Calculated properties

When SrSc2HfO6 (R32, rhombohedral) is calculated with GGA-PBEsol, the CBM effective mass is 0.50 m0. We ran r²SCAN on HfSiC2 (P3m1, trigonal) (remark: doubtful) and found that its CBM effective mass is 0.68 m0. When MgCdGe2O4 (P4mm, tetragonal) is calculated with r2SCAN+rVV10, the CBM effective mass is 0.51 m0. We ran GGA-PBE on SnGeSi2O8 (Imm2, orthorhombic) (under 5 GPa pressure) and found that its CBM effective mass is 0.32 m0.